Relaxed structures from a DFT study of interstitial O near the interface of amorphous Al2O3 on amorphous SiO2

They can include metastable forms and reference structures, such as a clean host or a free molecule. Learned potentials proposed many of the starting structures, and made any amorphous part.

A periodic cell (Al52O149Si35), relaxed in r2SCAN:
236
Lattice="11 0 0 0 11 0 0 0 24.3453" pbc="T T T"
Al 5.381 0.999 0.116
Al 2.289 8.387 0.101
Al 2.483 2.852 0.175
O 2.886 6.286 0.221
Si 7.048 7.358 0.257
O 4.088 8.763 0.337
Si 8.909 5.128 0.397
O 1.073 1.904 0.509
O 4.086 2.138 0.524
Al 6.01 4.782 0.579
Al 0.499 0.138 0.827
O 2.138 10.194 0.752
Al 10.564 2.754 0.894
Al 9.844 7.727 0.973
O 10.418 9.445 1.055
O 7.667 4.333 1.171
O 5.989 6.505 1.193
O 8.059 8.201 1.236
O 9.663 1.313 1.255
Al 3.736 10.105 1.548
O 9.58 6.038 1.611
O 5.138 0.17 1.714
O 2.65 3.709 1.794
O 1.849 7.892 1.752
Al 2.409 6.232 1.951
O 5.461 4.061 2.078
Al 4.176 2.933 2.194
O 10.91 3.528 2.439
O 10.544 8.624 2.388
Al 8.569 1.182 2.586
O 7.511 10.785 2.741
O 0.632 10.885 2.67
Al 7.462 9.038 2.806
Al 1.381 9.258 2.817
Al 5.441 6.727 2.945
Al 7.153 4.075 2.997
Al 10.331 5.157 2.978
O 1.2 5.503 3.007
O 7.143 2.224 3.061
O 5.892 8.38 3.053
Al 5.955 0.829 3.231
Al 1.525 3.667 3.233
O 3.701 6.405 3.204
O 3.132 9.866 3.179
O 4.438 1.963 3.638
O 8.775 4.397 3.696
Al 0.328 0.899 4.026
O 9.587 1.341 4.032
O 1.669 2.011 3.979
O 6.364 5.552 3.953
O 8.491 8.464 4.104
O 10.162 6.312 4.292
O 0.943 8.566 4.441
O 2.805 4.061 4.454
Al 10.207 8.016 4.461
Al 3.902 10.289 4.694
O 5.587 10.827 4.675
Al 3.03 5.752 4.787
Al 3.189 2.337 5.018
Al 9.129 5.208 5.334
Al 9.384 2.387 5.446
O 10.86 3.316 5.434
O 0.254 10.898 5.537
O 3.024 0.521 5.629
O 3.55 8.801 5.607
O 4.397 5.738 5.848
Al 6.218 5.942 5.767
Al 7.873 8.235 5.803
Al 1.851 8.35 5.93
O 8.002 6.415 5.981
O 8.359 3.676 6.072
O 1.97 6.61 6.108
O 7.985 10.044 6.142
Al 6.509 0.041 6.235
O 6.103 7.739 6.171
O 9.867 8.342 6.242
Al 9.696 10.461 6.489
Al 1.626 0.154 6.631
O 6.562 1.683 6.608
O 3.547 2.964 6.714
O 10.297 5.502 6.713
O 9.477 1.258 6.786
Al 4.712 8.518 6.897
Al 10.983 3.948 7.035
O 6.098 4.617 7.046
Al 7.104 3.185 7.172
Al 4.337 4.57 7.288
O 5.583 10.003 7.251
O 1.689 9.498 7.351
Al 9.819 6.916 7.643
O 1.277 1.468 7.727
O 1.559 4.253 7.678
Al 1.844 5.97 7.834
O 10.127 10.493 8.221
Al 2.52 2.822 8.266
O 3.541 5.902 8.344
Al 10.514 1.332 8.363
O 10.141 3.135 8.393
O 0.462 6.963 8.475
O 8.759 8.126 8.539
O 3.993 8.756 8.533
O 8.711 5.703 8.753
O 7.357 3.304 8.973
O 4.244 3.644 9
Al 2.419 9.377 9.021
Al 5.701 9.621 8.997
Al 8.927 9.719 9.248
O 7.314 10.406 9.317
Al 8.979 4.057 9.36
Al 7.735 7.005 9.421
O 6.216 7.932 9.632
O 5.047 0.135 9.711
Al 5.829 3.662 9.855
O 1.921 2.734 9.95
O 2.415 10.859 9.965
Al 3.711 5.343 10.14
O 10.827 1.046 10.198
O 1.758 5.452 10.184
Al 0.682 6.873 10.255
O 1.891 8.211 10.315
O 5.62 5.304 10.408
Al 6.661 0.66 10.515
Al 1.578 1.243 10.825
O 8.285 1.246 10.921
O 9.772 4.165 10.908
O 9.501 9.88 10.86
O 5.905 2.417 11.123
O 4.002 6.877 11.13
Al 4.021 10.835 11.104
Si 9.637 0.429 11.22
O 7.778 6.751 11.151
Al 5.856 6.981 11.235
O 10.318 7.259 11.19
Al 1.514 3.958 11.288
Si 2.93 7.989 11.629
O 3.32 4.155 11.698
O 3.682 9.335 11.881
O 5.81 10.918 11.94
O 3.09 1.001 12.049
O 0.936 2.366 12.21
Si 9.054 7.084 12.158
O 7.585 3.988 12.256
Si 9.168 4.298 12.407
Si 6.427 2.969 12.62
O 0.895 4.959 12.609
O 10.161 0.633 12.733
O 1.996 7.38 12.776
O 6.011 7.776 12.798
O 9.255 5.763 13.063
O 8.582 8.261 13.156
Si 10.777 2.014 13.332
Si 3.696 4.027 13.296
O 9.729 3.208 13.428
O 5.303 3.873 13.355
Si 6.083 0.244 13.504
O 6.846 1.691 13.523
Si 1.635 5.989 13.571
Si 3.225 1.103 13.687
Si 7.084 8.418 13.809
O 3.101 2.684 14.01
O 3.06 5.311 14.059
O 6.888 10.021 14.134
O 4.635 0.492 14.179
O 2.094 0.186 14.374
O 0.67 6.434 14.761
O 0.148 1.738 14.871
O 7.038 7.721 15.267
Si 1.072 0.612 15.563
Si 10.956 6.522 16.187
O 0.252 10.375 16.154
O 9.767 5.433 16.379
O 10.318 7.994 16.428
O 1.933 1.291 16.724
Si 6.857 7.824 16.862
O 5.4 7.236 17.25
O 1.101 6.259 17.285
Si 10.668 9.339 17.252
O 7.05 9.399 17.327
O 8.11 1.17 17.576
O 1.659 3.712 17.59
O 7.815 6.732 17.575
Si 8.806 5.467 17.692
O 8.095 3.988 17.82
O 3.144 8.178 17.876
Si 1.857 2.19 18.044
O 9.415 9.974 18.027
Si 7.931 10.581 18.075
Si 1.854 5.187 18.206
O 3.426 5.583 18.208
Si 4.2 7.016 18.273
O 0.689 8.964 18.433
Si 7.947 2.524 18.527
O 3.247 2.007 18.857
Si 2.201 8.941 18.931
O 0.681 1.64 19.036
O 9.728 5.867 18.962
O 2.713 10.451 19.014
O 6.469 2.282 19.183
O 7.258 10.783 19.553
O 1.156 5.185 19.68
Si 3.283 0.707 19.83
O 9.009 2.529 19.776
O 4.667 7.177 19.835
Si 6.28 0.962 20.127
O 4.786 0.393 20.213
Si 10.704 5.681 20.234
O 2.338 8.156 20.346
Si 0.673 1.219 20.62
O 10.717 10.949 20.898
O 2.234 0.974 21.055
Si 3.637 7.49 21.058
Si 9.594 3.1 21.189
O 9.883 4.665 21.177
O 10.967 6.943 21.17
O 0.031 2.417 21.487
O 6.555 1.392 21.635
O 3.33 6.179 21.944
O 4.293 8.609 22.023
O 9.854 8.934 22.281
Si 10.062 10.525 22.345
O 8.56 2.807 22.391
Si 10.957 7.773 22.545
O 8.597 0.171 22.611
Si 7.694 1.492 22.759
O 1.428 8.279 22.978
O 2.489 4.012 23.271
Si 3.419 5.319 23.317
Si 4.995 9.149 23.339
O 5.083 10.725 23.357
O 6.391 8.342 23.546
O 0.033 10.924 23.52
O 4.96 4.867 23.596
O 7.895 6.146 23.887
O 10.394 6.992 23.853
O 6.931 1.69 24.173
O 9.962 4.06 24.252

A periodic cell (Al52O149Si35, charge -1, net moment 1 μB), relaxed in r2SCAN:
236
Lattice="11 0 0 0 11 0 0 0 24.3453" pbc="T T T"
Al 5.394 1.013 0.096
Al 2.494 2.847 0.125
Al 1.88 8.977 0.059
O 3.865 8.919 0.241
O 0.967 2.039 0.348
O 3.047 6.076 0.346
Si 7.064 7.514 0.277
Si 8.926 5.333 0.386
O 4.144 2.191 0.463
O 10.929 9.485 0.527
Al 6.026 4.912 0.559
O 2.191 10.66 0.635
Al 0.418 0.305 0.77
Al 10.508 2.895 0.837
O 7.68 4.466 1.137
Al 9.973 7.953 1.067
O 9.673 1.371 1.198
O 6.024 6.617 1.21
O 8.112 8.389 1.202
Al 3.66 10.209 1.537
O 9.543 6.185 1.649
O 1.839 8.114 1.64
O 5.128 0.202 1.703
O 2.624 3.574 1.774
Al 2.41 6.457 1.898
O 5.454 4.147 2.037
Al 4.207 2.964 2.134
O 10.87 3.599 2.417
Al 8.56 1.246 2.548
O 0.514 10.911 2.614
O 10.508 8.453 2.657
Al 7.466 9.09 2.82
O 7.522 10.842 2.763
Al 7.148 4.155 2.945
Al 10.322 5.249 2.948
O 1.211 5.585 2.863
Al 5.424 6.822 2.94
Al 1.174 9.251 2.886
O 7.127 2.286 2.99
O 5.865 8.481 3.025
Al 5.948 0.874 3.211
Al 1.52 3.73 3.15
O 3.67 6.548 3.22
O 3.028 9.949 3.154
O 4.442 2.027 3.615
O 8.748 4.46 3.682
O 1.636 2.057 3.938
O 6.337 5.624 3.939
Al 0.302 0.942 3.988
O 9.562 1.395 4.004
O 8.409 8.394 4.113
O 2.752 4.125 4.423
O 10.237 6.252 4.383
Al 10.202 7.981 4.356
O 0.966 8.609 4.543
Al 3.862 10.325 4.642
O 5.555 10.868 4.657
Al 3.034 5.803 4.76
Al 3.152 2.385 4.963
Al 9.135 5.189 5.339
Al 9.371 2.36 5.468
O 10.851 3.261 5.486
O 0.225 10.945 5.515
O 3.001 0.563 5.598
O 3.569 8.842 5.597
O 4.393 5.745 5.838
Al 6.217 5.95 5.756
Al 7.88 8.222 5.8
O 8.007 6.394 6.015
Al 1.888 8.367 5.962
O 8.345 3.66 6.064
O 1.988 6.626 6.119
O 7.968 10.046 6.123
Al 6.497 0.048 6.204
O 6.109 7.737 6.187
O 9.832 8.343 6.221
Al 9.689 10.423 6.47
Al 1.609 0.181 6.593
O 6.538 1.684 6.611
O 3.513 2.995 6.685
O 9.438 1.225 6.803
O 10.282 5.466 6.76
Al 4.727 8.55 6.875
O 6.084 4.619 7.044
Al 10.967 3.92 7.064
Al 7.085 3.185 7.162
Al 4.32 4.579 7.265
O 5.596 10.02 7.256
O 1.697 9.535 7.353
Al 9.799 6.921 7.607
O 1.266 1.465 7.732
O 1.535 4.254 7.708
Al 1.822 5.971 7.808
O 10.131 10.466 8.215
Al 2.509 2.826 8.252
O 3.514 5.891 8.349
Al 10.497 1.306 8.352
O 10.12 3.104 8.416
O 0.451 6.975 8.464
O 8.755 8.114 8.549
O 3.996 8.757 8.52
O 8.689 5.688 8.771
O 7.338 3.291 8.973
O 4.232 3.632 8.99
Al 2.423 9.386 9.007
Al 5.707 9.615 8.991
Al 8.931 9.707 9.246
O 7.319 10.394 9.332
Al 8.96 4.043 9.361
Al 7.727 6.995 9.424
O 6.21 7.927 9.646
O 5.051 0.127 9.712
Al 5.81 3.651 9.845
O 1.913 2.739 9.947
O 2.419 10.857 9.967
Al 3.693 5.34 10.132
O 10.824 1.027 10.198
O 1.739 5.46 10.215
Al 0.667 6.883 10.237
O 1.884 8.217 10.309
O 5.604 5.291 10.414
Al 6.662 0.649 10.516
Al 1.575 1.244 10.806
O 8.282 1.236 10.937
O 9.754 4.153 10.916
O 9.499 9.868 10.865
O 5.903 2.408 11.123
O 3.993 6.875 11.126
Al 4.015 10.825 11.093
Si 9.637 0.417 11.223
O 7.77 6.745 11.161
Al 5.846 6.97 11.236
O 10.317 7.253 11.206
Al 1.503 3.959 11.289
Si 2.918 7.986 11.623
O 3.311 4.146 11.699
O 3.669 9.333 11.889
O 5.808 10.901 11.941
O 3.106 1.016 12.026
O 0.931 2.357 12.202
Si 9.047 7.075 12.164
O 7.573 3.981 12.282
Si 9.157 4.289 12.415
Si 6.417 2.951 12.621
O 0.894 4.934 12.64
O 10.159 0.625 12.74
O 1.994 7.369 12.776
O 5.998 7.748 12.815
O 9.251 5.754 13.071
O 8.569 8.245 13.172
Si 10.776 2.01 13.326
Si 3.686 4.011 13.293
O 9.723 3.198 13.433
O 5.29 3.846 13.362
Si 6.068 0.225 13.505
O 6.832 1.671 13.528
Si 1.642 5.979 13.577
Si 3.215 1.092 13.662
Si 7.069 8.395 13.825
O 3.084 2.669 14.008
O 3.07 5.301 14.062
O 6.862 9.999 14.148
O 4.616 0.476 14.175
O 2.063 0.155 14.296
O 0.701 6.431 14.787
O 0.165 1.745 14.865
O 7.027 7.701 15.288
Si 1.079 0.587 15.514
O 0.219 10.383 16.119
Si 10.997 6.494 16.218
O 9.791 5.422 16.39
O 10.391 7.973 16.486
O 2.021 1.23 16.639
Si 6.858 7.779 16.888
O 1.125 6.175 17.316
O 5.419 7.148 17.282
Si 10.696 9.357 17.259
O 7.045 9.354 17.361
O 8.12 1.13 17.569
O 1.648 3.62 17.585
O 7.847 6.704 17.587
Si 8.839 5.441 17.711
O 8.14 3.953 17.82
O 3.109 8.006 17.817
Si 1.879 2.088 17.983
O 9.416 9.937 18.033
Si 7.93 10.547 18.09
Si 1.866 5.085 18.227
O 3.448 5.453 18.226
Si 4.201 6.902 18.286
O 0.77 9.098 18.422
Si 7.968 2.488 18.52
O 0.678 1.438 18.88
O 3.234 1.929 18.852
Si 2.287 8.891 18.875
O 3.022 10.318 18.877
O 9.753 5.832 18.987
O 6.477 2.272 19.15
O 7.248 10.777 19.561
O 1.157 5.075 19.692
Si 3.332 0.601 19.786
O 9.013 2.457 19.779
O 4.64 7.121 19.84
Si 6.312 0.989 20.151
O 4.811 0.476 20.327
Si 10.717 5.586 20.266
O 2.341 8.141 20.308
Si 0.648 1.095 20.481
O 10.528 10.976 20.798
O 2.165 0.688 20.921
Si 3.631 7.497 21.079
Si 9.686 2.991 21.172
O 9.855 4.572 21.175
O 0.007 6.808 21.236
O 0.194 2.412 21.282
O 6.691 1.484 21.613
O 4.316 8.675 21.94
O 3.334 6.22 21.999
O 9.896 8.867 22.169
Si 9.986 10.453 22.251
O 8.849 2.543 22.47
Si 10.975 7.715 22.562
O 8.504 10.959 22.659
Si 7.764 1.388 22.799
O 1.446 8.288 22.9
O 2.599 3.972 23.19
O 0.052 0.007 23.335
Si 3.5 5.299 23.34
Si 4.879 9.228 23.327
O 5.062 10.803 23.28
O 5.08 4.899 23.5
O 6.288 8.461 23.62
O 7.886 6.313 23.869
O 10.386 7.045 23.918
O 6.994 1.625 24.191
O 9.932 4.222 24.221

A periodic cell (Al52O149Si35, charge +1, net moment 1 μB), relaxed in HSE06:
236
Lattice="11 0 0 0 11 0 0 0 24.3453" pbc="T T T"
O 10.434 7.864 0.042
Al 5.429 1.032 0.098
Al 2.517 2.845 0.09
O 0.94 2.054 0.236
O 3.826 8.942 0.236
Si 8.713 5.179 0.432
O 2.981 6.086 0.362
Si 6.944 7.487 0.358
O 4.182 2.228 0.455
Al 5.799 4.873 0.677
Al 10.487 2.878 0.835
O 2.294 10.76 0.768
Al 0.583 0.457 0.967
O 7.476 4.426 1.17
O 9.736 1.351 1.291
O 5.896 6.594 1.251
O 7.916 8.337 1.398
O 1.699 8.2 1.542
O 9.506 6.021 1.615
Al 9.561 7.757 1.635
Al 3.739 10.178 1.609
O 5.157 0.233 1.723
O 2.563 3.473 1.766
Al 2.314 6.521 1.889
Al 4.138 2.89 2.176
O 5.319 4.139 2.174
O 10.853 3.546 2.41
Al 8.554 1.247 2.603
O 0.536 10.885 2.66
O 1.13 5.564 2.786
O 10.46 8.596 2.76
O 7.496 10.858 2.819
O 7.104 2.293 3.012
Al 7.054 4.151 3.034
Al 10.294 5.147 2.991
Al 5.309 6.823 3.009
Al 7.278 9.143 2.999
Al 1.232 9.245 2.952
O 5.69 8.501 3.056
Al 1.501 3.712 3.155
O 3.549 6.575 3.241
O 3.043 9.885 3.195
Al 5.927 0.899 3.268
O 4.403 1.978 3.651
O 8.7 4.447 3.671
O 1.611 2.042 3.95
O 6.304 5.655 3.948
O 9.554 1.378 4.045
Al 0.285 0.927 4.054
O 8.338 8.361 4.133
O 10.162 6.276 4.315
O 2.717 4.121 4.407
Al 10.207 8.003 4.463
O 1.003 8.537 4.571
Al 3.866 10.292 4.697
O 5.56 10.841 4.678
Al 3.003 5.788 4.819
Al 3.12 2.367 4.994
O 10.82 3.313 5.443
Al 9.115 5.193 5.355
Al 9.36 2.37 5.497
O 0.224 10.9 5.532
O 2.974 0.537 5.601
O 3.579 8.819 5.647
O 4.397 5.712 5.825
Al 6.206 5.952 5.789
Al 7.879 8.206 5.864
O 7.986 6.384 6.016
Al 1.907 8.332 6.025
O 8.336 3.671 6.061
O 7.975 10.04 6.124
Al 6.509 0.042 6.235
O 1.995 6.595 6.179
O 6.104 7.733 6.217
O 9.824 8.341 6.231
Al 9.679 10.443 6.506
Al 1.603 0.15 6.628
O 6.58 1.69 6.56
O 3.512 2.979 6.674
O 10.291 5.491 6.722
O 9.465 1.236 6.812
Al 4.738 8.547 6.931
Al 10.976 3.941 7.045
O 6.084 4.605 7.034
Al 7.09 3.183 7.17
Al 4.329 4.553 7.274
O 5.611 10.02 7.281
O 1.706 9.518 7.385
O 1.271 1.465 7.722
O 1.55 4.236 7.686
Al 9.823 6.889 7.666
Al 1.849 5.938 7.914
O 10.132 10.479 8.228
Al 2.52 2.813 8.257
O 3.566 5.871 8.344
Al 10.518 1.321 8.377
O 10.13 3.121 8.393
O 0.459 6.958 8.487
O 8.769 8.116 8.539
O 4.011 8.769 8.552
O 8.72 5.691 8.759
O 7.353 3.296 8.963
O 4.255 3.597 8.97
Al 2.446 9.401 9.044
Al 5.729 9.616 9.024
Al 8.953 9.7 9.273
Al 8.974 4.043 9.365
Al 7.747 6.992 9.417
O 7.34 10.376 9.358
O 6.228 7.908 9.611
O 5.084 0.136 9.724
Al 5.824 3.633 9.849
O 1.931 2.733 9.944
O 2.446 10.882 9.973
Al 3.732 5.331 10.13
O 1.773 5.457 10.136
O 10.852 1.04 10.201
Al 0.69 6.882 10.265
O 1.901 8.217 10.307
O 5.619 5.277 10.393
Al 6.69 0.645 10.538
Al 1.599 1.249 10.831
O 8.314 1.231 10.923
O 9.765 4.149 10.91
O 9.546 9.878 10.873
O 5.94 2.405 11.128
O 7.779 6.723 11.142
O 4.011 6.868 11.1
Al 4.047 10.847 11.107
Si 9.668 0.426 11.227
Al 5.859 6.96 11.201
O 10.313 7.257 11.177
Al 1.535 3.958 11.266
Si 2.957 7.991 11.604
O 3.335 4.152 11.68
O 3.71 9.332 11.845
O 5.823 10.918 11.955
O 3.113 1 12.059
Si 9.054 7.069 12.144
O 0.964 2.374 12.208
O 7.609 3.97 12.294
Si 9.187 4.29 12.416
Si 6.451 2.949 12.629
O 0.923 4.987 12.557
O 10.193 0.644 12.736
O 5.996 7.786 12.736
O 2.03 7.389 12.755
O 9.274 5.76 13.055
O 8.569 8.252 13.124
Si 10.812 2.018 13.335
O 5.315 3.85 13.344
Si 3.715 4.016 13.278
O 9.78 3.222 13.442
Si 6.098 0.231 13.519
O 6.867 1.672 13.535
Si 1.675 5.994 13.531
Si 3.254 1.104 13.692
Si 7.065 8.395 13.758
O 3.118 2.685 14.008
O 3.085 5.305 14.029
O 6.876 9.985 14.138
O 4.657 0.498 14.197
O 2.136 0.18 14.383
O 0.718 6.436 14.724
O 0.192 1.726 14.872
O 6.992 7.612 15.168
Si 1.078 0.562 15.544
O 0.248 10.287 16.036
Si 0.015 6.444 16.148
O 9.84 5.33 16.28
O 10.388 7.898 16.475
O 1.877 1.145 16.801
Si 6.906 7.724 16.761
O 1.168 6.152 17.23
O 7.199 9.294 17.155
Si 10.757 9.285 17.202
O 5.463 7.214 17.268
O 7.844 6.588 17.427
O 8.181 1.077 17.537
O 1.839 3.62 17.567
Si 8.837 5.339 17.555
O 8.145 3.86 17.734
O 3.286 8.261 17.928
O 9.519 9.915 18.005
Si 8.018 10.464 17.953
Si 1.99 2.106 18.063
Si 1.949 5.113 18.153
O 3.482 5.608 18.208
Si 4.273 7.028 18.298
O 0.832 9.032 18.369
Si 8.084 2.421 18.497
O 3.437 1.906 18.763
O 9.749 5.749 18.829
Si 2.3 8.972 18.973
O 0.89 1.649 19.191
O 6.71 2.155 19.34
O 2.777 10.451 19.324
O 7.284 10.557 19.394
O 1.19 5.067 19.603
O 9.238 2.499 19.665
Si 3.472 0.768 19.913
O 4.723 7.142 19.867
Si 6.498 0.753 20.141
Si 10.733 5.588 20.07
O 4.952 0.421 20.316
O 2.364 8.074 20.33
Si 0.961 1.378 20.793
O 10.998 6.945 20.896
Si 9.658 3.101 21.117
O 9.909 4.681 21.113
Si 3.692 7.484 21.074
O 2.546 1.291 21.162
O 0.284 0.016 21.355
O 0.104 2.508 21.545
O 7.022 0.789 21.638
O 3.338 6.23 22.007
O 4.341 8.666 21.961
Si 0.172 7.869 22.141
O 10.027 8.993 22.098
O 8.539 2.782 22.233
Si 10.401 10.488 22.599
Si 7.912 1.402 22.798
O 1.525 8.296 22.849
O 9.134 0.359 23.001
O 2.541 4.004 23.194
Si 3.447 5.322 23.349
Si 4.869 9.251 23.337
O 5.012 10.822 23.318
O 5.014 4.901 23.54
O 10.47 6.901 23.522
O 6.273 8.492 23.697
O 7.915 6.38 23.975
O 0.231 10.304 24.004
O 7.03 1.616 24.126
O 9.743 4.123 24.229
Al 1.907 9.15 24.329

A periodic cell (Al52O149Si35), relaxed in HSE06:
236
Lattice="11 0 0 0 11 0 0 0 24.3453" pbc="T T T"
Al 2.119 8.839 0.036
Al 5.386 1.036 0.094
Al 2.47 2.86 0.115
O 0.945 2.006 0.316
O 2.98 6.164 0.311
Si 7.042 7.494 0.289
O 3.938 8.951 0.259
Si 8.856 5.293 0.424
O 4.097 2.175 0.461
O 10.487 9.829 0.464
Al 5.961 4.899 0.591
O 2.108 10.546 0.664
Al 10.498 2.909 0.843
Al 0.424 0.366 0.953
Al 9.888 7.94 1.096
O 7.616 4.452 1.153
O 5.985 6.61 1.204
O 8.064 8.37 1.229
O 9.692 1.397 1.259
O 9.509 6.172 1.641
O 1.804 8.108 1.619
Al 3.652 10.244 1.561
O 5.111 0.232 1.699
O 2.592 3.585 1.755
Al 2.377 6.447 1.91
Al 4.162 2.951 2.147
O 5.408 4.131 2.06
O 10.865 3.606 2.411
Al 8.548 1.254 2.59
O 10.502 8.521 2.607
O 0.538 10.933 2.697
Al 7.427 9.107 2.837
O 7.495 10.856 2.758
Al 10.298 5.246 2.947
O 1.18 5.584 2.858
Al 1.193 9.26 2.889
O 7.111 2.292 3.005
Al 7.114 4.155 2.976
Al 5.4 6.826 2.952
O 5.834 8.482 3.01
Al 5.93 0.889 3.228
Al 1.508 3.744 3.156
O 3.644 6.546 3.214
O 3.027 9.948 3.158
O 4.414 2.015 3.616
O 8.731 4.464 3.672
O 1.636 2.075 3.921
O 6.318 5.626 3.934
O 9.542 1.384 4.041
Al 0.292 0.981 4.072
O 8.398 8.412 4.1
Al 10.188 8.005 4.33
O 2.752 4.135 4.407
O 10.201 6.276 4.352
O 0.96 8.593 4.524
Al 3.848 10.336 4.661
O 5.542 10.871 4.66
Al 3.033 5.807 4.779
Al 3.134 2.394 4.975
Al 9.113 5.205 5.33
Al 9.349 2.34 5.515
O 10.862 3.184 5.506
O 0.223 10.939 5.548
O 2.971 0.571 5.596
O 3.555 8.85 5.597
O 4.391 5.748 5.84
Al 6.206 5.96 5.762
Al 7.883 8.226 5.8
O 7.991 6.401 6.005
Al 1.873 8.366 5.962
O 8.352 3.671 6.064
O 1.988 6.626 6.121
O 7.965 10.043 6.118
Al 6.501 0.049 6.209
O 6.102 7.75 6.167
O 9.826 8.346 6.201
Al 9.682 10.409 6.494
Al 1.605 0.171 6.627
O 6.567 1.695 6.56
O 3.501 3.001 6.679
O 10.283 5.458 6.721
O 9.42 1.205 6.836
Al 4.726 8.561 6.869
O 6.079 4.614 7.022
Al 10.957 3.908 7.061
Al 7.083 3.19 7.157
Al 4.321 4.572 7.271
O 5.594 10.028 7.257
O 1.704 9.522 7.361
Al 9.801 6.897 7.611
O 1.267 1.462 7.747
O 1.525 4.246 7.701
Al 1.823 5.958 7.819
O 10.137 10.453 8.226
Al 2.505 2.829 8.258
O 3.514 5.873 8.344
Al 10.498 1.299 8.368
O 10.112 3.099 8.412
O 0.447 6.948 8.464
O 8.762 8.105 8.537
O 4.006 8.749 8.511
O 8.699 5.685 8.753
O 7.331 3.297 8.959
O 4.239 3.617 8.978
Al 2.439 9.375 9.017
Al 5.714 9.599 8.994
Al 8.937 9.692 9.255
O 7.324 10.371 9.336
Al 8.954 4.04 9.357
Al 7.739 6.99 9.42
O 6.219 7.909 9.634
O 5.061 0.105 9.72
Al 5.809 3.638 9.85
O 1.925 2.729 9.952
O 2.429 10.849 9.967
Al 3.7 5.332 10.132
O 10.831 1.017 10.2
O 1.75 5.447 10.207
Al 0.673 6.867 10.242
O 1.893 8.199 10.302
O 5.603 5.279 10.405
Al 6.667 0.624 10.526
Al 1.582 1.233 10.81
O 8.288 1.213 10.925
O 9.734 4.149 10.909
O 9.51 9.859 10.868
O 5.916 2.395 11.122
O 4.001 6.863 11.117
Al 4.021 10.814 11.099
Si 9.643 0.406 11.222
O 7.776 6.732 11.151
Al 5.853 6.955 11.228
O 10.317 7.241 11.197
Al 1.524 3.947 11.294
Si 2.927 7.97 11.616
O 3.325 4.138 11.699
O 3.676 9.314 11.874
O 5.804 10.894 11.947
O 3.098 0.986 12.041
O 0.939 2.348 12.199
Si 9.05 7.061 12.158
O 7.575 3.965 12.295
Si 9.156 4.278 12.412
Si 6.424 2.933 12.625
O 0.91 4.928 12.631
O 10.166 0.621 12.734
O 2.005 7.354 12.769
O 6.006 7.728 12.805
O 9.256 5.742 13.062
O 8.568 8.225 13.167
Si 10.783 2.002 13.32
Si 3.697 3.998 13.293
O 9.737 3.193 13.426
O 5.296 3.825 13.363
Si 6.071 0.212 13.509
O 6.837 1.654 13.529
Si 1.659 5.966 13.571
Si 3.224 1.079 13.674
Si 7.069 8.379 13.814
O 3.094 2.657 14.005
O 3.081 5.287 14.059
O 6.863 9.981 14.138
O 4.625 0.467 14.183
O 2.086 0.152 14.34
O 0.722 6.415 14.785
O 0.167 1.73 14.859
O 7.02 7.696 15.282
Si 1.077 0.586 15.528
O 0.23 10.373 16.13
Si 0.023 6.489 16.213
O 9.823 5.418 16.412
O 10.408 7.964 16.475
O 1.975 1.234 16.684
Si 6.868 7.778 16.878
O 1.154 6.181 17.311
O 5.432 7.162 17.296
Si 10.709 9.339 17.255
O 7.071 9.353 17.354
O 8.156 1.125 17.555
O 1.657 3.623 17.631
O 7.851 6.697 17.573
Si 8.863 5.458 17.719
O 8.199 3.958 17.851
O 3.144 8.048 17.851
Si 1.885 2.092 18.022
O 9.439 9.929 18.043
Si 7.957 10.544 18.071
Si 1.876 5.099 18.239
O 3.453 5.481 18.259
Si 4.218 6.921 18.297
O 0.764 9.058 18.43
Si 8.008 2.481 18.505
O 3.261 1.939 18.859
Si 2.277 8.896 18.897
O 0.722 1.446 18.982
O 9.76 5.898 19
O 2.94 10.35 18.953
O 6.509 2.275 19.115
O 7.292 10.787 19.55
O 1.149 5.094 19.695
Si 3.356 0.63 19.809
O 9.039 2.409 19.783
O 4.666 7.134 19.855
Si 6.337 0.994 20.106
O 4.851 0.441 20.274
Si 10.713 5.598 20.268
O 2.35 8.137 20.326
Si 0.733 1.158 20.584
O 10.689 -0.001 21.034
O 2.259 0.798 21.012
O 9.812 4.575 21.135
Si 3.648 7.5 21.073
Si 9.683 2.995 21.16
O 0.204 2.465 21.341
O 0.049 6.753 21.312
O 6.673 1.515 21.575
O 3.325 6.239 22.003
O 4.304 8.673 21.972
O 9.806 8.787 22.085
Si 9.871 10.353 22.253
O 8.855 2.523 22.46
Si 10.965 7.731 22.569
O 8.442 10.956 22.62
Si 7.729 1.412 22.763
O 1.389 8.409 22.913
O 2.541 4.008 23.208
Si 3.456 5.324 23.343
Si 4.939 9.246 23.31
O 5.089 10.817 23.278
O 5.017 4.894 23.537
O 6.319 8.452 23.604
O 10.834 10.619 23.613
O 7.891 6.312 23.886
O 10.424 7.157 23.97
O 6.976 1.651 24.159
O 9.882 4.219 24.235
